First-principles data

[DFT (PBEsol)] beryllium aluminum selenide (BeAl2Se4) in No. 227: rise of the highest Raman-active line for 1% of linear compression = 27.4 cm⁻¹